DFT results

| Crystal | System | Theory | Remark | Reaction energy without zero-point or thermal corrections [eV] | Reaction Gibbs energy at 200 °C with all gaseous species at partial pressures of 1 bar [eV] | Reaction Gibbs energy at 300 °C with all gaseous species at partial pressures of 1 bar [eV] | Reaction Gibbs energy at 400 °C with all gaseous species at partial pressures of 1 bar [eV] |
|---|---|---|---|---|---|---|---|
| reaction Rh(C2H4)2(acac)(g) + 19/4 O2(g) → Rh(s) + 2 C2H4(g) + 3 CO2(g) + 2 CO(g) + 7/2 H2O(g) | acac: acetylacetonate | RPBE//rev-vdW-DF2 | this method missed its lab check, putting depositions too far uphill | -17.35 | -20.90 | -21.60 | -22.29 |
| reaction Mo(PhMe)2(g) + 7 N2H4(g) → Mo(s) + 14 HCN(g) + 15 H2(g) | - | RPBE//rev-vdW-DF2 | this method missed its lab check, putting depositions too far uphill | 13.51 | -5.00 | -7.98 | -11.01 |
| reaction Ni(dmap)2(g) + 1/3 Si3H8(g) → NiSi(s) + 2 CH3N(CH3)CH2C(CH3)O(g) + 7/3 H2(g) | dmap: 1-dimethylamino-2-propoxide | RPBE//rev-vdW-DF2 | this method missed its lab check, putting depositions too far uphill | -0.84 | -3.55 | -4.04 | -4.53 |
| reaction NiCp2(g) + 4 SiH3Cl(g) → NiSi2(s) + 2 CpH(g) + 2 SiCl2(g) + 5 H2(g) | - | rev-vdW-DF2 | this method missed its lab check, putting depositions too far uphill | 0.28 | -2.15 | -2.62 | -3.09 |
| reaction TiCl4(g) + 7/6 Al(CH3)3(g) → TiAl(s) + 1/6 AlCl3(g) + 7/2 CH3Cl(g), per TiCl4 consumed | - | r2SCAN+rVV10//rev-vdW-DF2 | this method missed its lab check, putting depositions too far uphill | 4.37 | 3.84 | 3.72 | 3.60 |
| reaction Ir(EtCp)(cod)(g) + 9/2 CH3CH(CH3)OH(g) → Ir(s) + 9/2 CH3C(CH3)O(g) + 15/2 C2H4(g) | cod: 1,5-cyclooctadiene | r2SCAN+rVV10//rev-vdW-DF2 | this method missed its lab check, putting depositions too far uphill | 6.20 | -0.39 | -1.60 | -2.80 |
| overall reaction 2 PtF$_{6}$(g) + 4 SiH$_{3}$Cl(g) → Pt$_{2}$Si(s) + 3 SiF$_{4}$(g) + 4 H$_{2}$(g) + 4 HCl(g) | - | optB88-vdW//rev-vdW-DF2 | this method missed its lab check, putting depositions too far uphill | -31.56 | -34.10 | -34.60 | -35.11 |
| reaction 1/2 [CoCl2]2(g) + 3 Si2Cl6(g) → CoSi(s) + 5 SiCl4(g) | - | rev-vdW-DF2 | this method missed its lab check, putting depositions too far uphill | -3.66 | -4.22 | -4.31 | -4.40 |
| reaction 1/5 Mo3Si(s) + MoBr4(g) → 8/5 MoBr2(s) + 1/5 SiBr4(g) | - | RPBE//rev-vdW-DF2 | this method missed its lab check, putting depositions too far uphill | -0.94 | 0.06 | 0.26 | 0.45 |
| reaction Ru(CH3)Cp(CO)2(g) + 8 CH3CH(CH3)OH(g) → Ru(s) + 8 CH3C(CH2)OH(g) + 2 CO(g) + 6 CH4(g) | - | rev-vdW-DF2 | this method missed its lab check, putting depositions too far uphill | 4.66 | -1.04 | -2.07 | -3.10 |
| reaction 2 RuCl4(g) + 7/2 Si2H6(g) → Ru2Si3(s) + 4 SiCl2(g) + 21/2 H2(g) | - | RPBE//rev-vdW-DF2 | this method missed its lab check, putting depositions too far uphill | -7.19 | -12.50 | -13.49 | -14.49 |
| reaction WOCl4(g) + 5/3 Si3H8(g) → WSi2(s) + 2 SiCl2(g) + SiO(g) + 20/3 H2(g) | - | rev-vdW-DF2 | this method missed its lab check, putting depositions too far uphill | 0.62 | -3.61 | -4.40 | -5.20 |
| reaction 7 CoSi(s) + Co(Me-amd)2(g) → 4 Co2Si(s) + Si3N4(s) + 7/2 C(s) + 9/2 CH4(g) | Me-amd: N,N'-dimethylacetamidinate | rev-vdW-DF2 | this method missed its lab check, putting depositions too far uphill | -9.24 | -10.96 | -11.24 | -11.51 |
| reaction Ti(CH3)2Cp2(g) + 2 SiH2Cl2(g) → TiSi2(s) + 12/5 CpH(g) + 4/5 H2(g) + 4 HCl(g) | - | r2SCAN+rVV10//rev-vdW-DF2 | this method missed its lab check, putting depositions too far uphill | 4.78 | 1.89 | 1.35 | 0.81 |
| reaction 1/2 [RhCl(PF3)2]2(g) + 3/2 SiH2Cl2(g) → RhSi(s) + 2 PF3(g) + 1/2 SiCl2(g) + 3 HCl(g) | - | rev-vdW-DF2 | this method missed its lab check, putting depositions too far uphill | 1.54 | -1.08 | -1.58 | -2.07 |
| reaction Rh(CH2CHCH2)3(g) → Rh(s) + 21/4 C(s) + 15/4 CH4(g) | - | RPBE//rev-vdW-DF2 | this method missed its lab check, putting depositions too far uphill | -4.77 | -6.46 | -6.78 | -7.08 |
| the reaction Ti(C6H6)2(g) + 3 Al(C2H5)3(g) → Al3Ti(s) + 2 C6H6(g) + 9 C2H4(g) + 9/2 H2(g) | - | rev-vdW-DF2 | this method missed its lab check, putting depositions too far uphill | 6.48 | -1.73 | -3.18 | -4.61 |
| the reaction 3 Ir(C2H4)2Cp(g) + 5/2 Si2H6(g) → Ir3Si5(s) + 3 CpH(g) + 6 C2H4(g) + 6 H2(g) | - | r2SCAN+rVV10//rev-vdW-DF2 | this method missed its lab check, putting depositions too far uphill | -6.30 | -12.46 | -13.66 | -14.85 |
| reaction Ir(Me-amd)(CO)2(g) → Ir(s) + 11/4 C(s) + CO2(g) + N2(g) + 9/4 CH4(g) | Me-amd: N,N'-dimethylacetamidinate | RPBE//rev-vdW-DF2 | this method missed its lab check, putting depositions too far uphill | -2.54 | -4.49 | -4.85 | -5.20 |
| reaction Co(iPr-amd)2(g) + 9 H2(g) → Co(s) + 4 HCN(g) + 12 CH4(g) | iPr-amd: N,N'-diisopropylacetamidinate | RPBE//rev-vdW-DF2 | this method missed its lab check, putting depositions too far uphill | -5.64 | -10.39 | -11.47 | -12.50 |
| reaction Rh(CH$_{2}$CHCH$_{2}$)$_{3}$(g) + 3 AlH(CH$_{3}$)$_{2}$(g) → RhAl(s) + 2 Al(CH$_{3}$)$_{3}$(g) + 3 CH$_{3}$CHCH$_{2}$(g), per Rh(CH$_{2}$CHCH$_{2}$)$_{3}$ consumed | - | RPBE//rev-vdW-DF2 | this method missed its lab check, putting depositions too far uphill | -5.75 | -6.28 | -6.45 | -6.60 |
| the reaction 3 MoCl4(g) + SiHCl3(g) + 7 H2(g) → Mo3Si(s) + 15 HCl(g) | - | r2SCAN+rVV10//rev-vdW-DF2 | this method missed its lab check, putting depositions too far uphill | 3.48 | 1.12 | 0.62 | 0.13 |
| reaction Ta(CH3)3Cl2(g) + 25/2 SiH2Cl2(g) → TaSi2(s) + 15/2 SiHCl3(g) + 3 SiH3CH3(g) + 2 H2(g) + 9/2 HCl(g) | - | optB88-vdW//rev-vdW-DF2 | this method missed its lab check, putting depositions too far uphill | 0.58 | -0.92 | -1.20 | -1.50 |
| reaction SiH3N(CH3)2(g) → 1/4 Si3N4(s) + 1/4 SiC(s) + H2(g) + 7/4 CH4(g) | - | r2SCAN+rVV10//rev-vdW-DF2 | not checked against measurements | -3.24 | -4.11 | -4.27 | -4.43 |